First-principles data

With r²SCAN, we obtain for Sm₂Mo₂O₇ pyrochlore an E_f of -2.88 eV atom⁻¹.

Calculations on CdTeF₆ (space group R3̄) with r²SCAN yield an E_f of -2.22 eV atom⁻¹.

With GGA-PBE, we obtain for TmLuAu₂ (space group Fm3̄m) an E_f of -0.88 eV atom⁻¹.

Calculations on Lu₃YO₆ (space group P2₁/m) with r²SCAN+rVV10 yield an E_f of -3.84 eV atom⁻¹.

With GGA-PBE, we obtain for Gd₄N₂S₃ (space group Pnnm) an E_f of -1.90 eV atom⁻¹.

Calculations on TeI₆ (space group P2₁/m) with HSE06 yield a computed minimum direct band gap of 1.51 eV.

Calculations on Li₂CdSn (space group Fm3̄m) with r²SCAN yield a density ρ of 5.47 g/cm^3, a formation energy with respect to competing phases of 39 meV per atom, an energy of cohesion of 2.19 eV atom⁻¹ and an electronic density of states at the Fermi level N(E_F) of 0.30 per eV per atom.

With r²SCAN, we obtain for NaAgF₃ (space group Pnma) an average volume per atom of 13.9 Å^3/atom.